Computed values

Q: What does harmonic transition-state theory on RPBE//rev-vdW-DF2 give for the bond scission of adsorbed CF3C(O)CC(O)CF2O that gives CF3C(O)CC(O)CFO* and F* on copper (111)?
A: The decadic logarithm of the forward rate coefficient in s⁻¹ at 200 °C is 8.7, the decadic logarithm of the forward rate coefficient in s⁻¹ at 300 °C is 9.4, the decadic logarithm of the forward rate coefficient in s⁻¹ at 400 °C is 9.9 and the log10 kb (s⁻¹ per site, unit coverages) at 300 °C is 2.8.

Task: estimate the RPBE result for a regular Si-Si bond site near the interface in model 3 of the SiO2/Si(001) stack (1.6 Å into the Si from interface 1, total charge 0, reaction: Si-Si + HF → Si-F + H-Si) (remark: one path at one site in one model; an end point may not be fully relaxed; not checked against measurements).
Answer: activation barrier in the forward direction 1.79 eV, reverse activation energy 1.80 eV and ΔE = E_final − E_initial -0.02 eV

Task: estimate the DFT-r2SCAN result for a substitutional Au impurity (Au_Si) in Si (N↑ − N↓ equivalent to 1 μB at q = 0 and 0 μB at q = -1) (remark: the spin is unsure; such values missed their lab check).
Answer: structural relaxation energy of the q = 0 state from the atomic positions of the q = -1 state 0.07 eV, Huang–Rhys factor in charge state 0, starting from the geometry of charge state -1 3.8, 1D effective phonon energy ħΩ, charge 0, 0/-1 CCD 19 meV, structural relaxation energy of the q = -1 state from the atomic positions of the q = 0 state 0.10 eV, Huang–Rhys factor in charge state -1, starting from the geometry of charge state 0 4.9 and 1D effective phonon energy ħΩ, charge -1, 0/-1 CCD 20 meV

Q: What does PBEsol on r2SCAN+rVV10 geometries give for Hf-substituted perovskite SrTiO3 (5 Hf on Ti sites per 8 formula units) (SQS, no configurational averaging, zero stress, space group: P1, pseudocubic axes: a ≤ b ≤ c) (remark: not checked against measurements)?
A: The avg. Sr Born effective charge (BEC, aa component) is 2.50 e, the mean Born charge of strontium in the b direction is 2.53 e, the average dynamical effective charge of strontium in the c direction is 2.57 e, the avg. Ti Born effective charge (BEC, aa component) is 6.08 e, the mean Born charge of titanium in the b direction is 6.08 e and the average dynamical effective charge of titanium in the c direction is 6.09 e.